{"compound": "TaV14W", "space_group": "Cmmm", "method": "r²SCAN", "nearest neighbours (V–V) [Å]": 2.53, "nearest neighbours (Ta–V) [Å]": 2.62, "nearest neighbours (V–W) [Å]": 2.62}
{"compound": "CaZn2Al4", "space_group": "Cmmm", "method": "r²SCAN", "nearest neighbours (Zn–Zn) [Å]": 2.45, "nearest neighbours (Zn–Al) [Å]": 2.56, "nearest neighbours (Ca–Zn) [Å]": 3.16}
{"compound": "Ce2ZrSe5", "space_group": "Pnma", "method": "r²SCAN", "nearest neighbours (Zr–Se) [Å]": 2.68, "nearest neighbours (Ce–Se) [Å]": 3.04}
{"compound": "Sc5Co4In", "space_group": "P4/mmm", "method": "r²SCAN", "nearest neighbours (Sc–Co) [Å]": 2.67, "nearest neighbours (Sc–In) [Å]": 3.13}